Computed values

[HSE03] Ni2Si [P-62m], (10-10) surface, 5.5 Å film (remark: doubtful): WF = 4.89 eV [measured: Ni2Si (Pnma): work function = 4.94 eV]
[r²SCAN] Cu2Ag3Co (11-20) surface [P3m1, #156], t_film = 6.8 Å: surface energy γ = 1.13 J/m^2
[r2SCAN+rVV10] Cd2Zn2S3Se [Fmm2], Cu substituting for Zn, 10% Cu: calculated largest gap near E_F = 1.333 eV, calculated energy of the lowest unoccupied state relative to the highest occupied state = 0.047 eV
[HSE] TlPd3H [Pm-3m, #221], neutral H-site vacancy, 40-atom supercell: DOS near E_F (about ±0.4 eV) = 0.121 states/eV per atom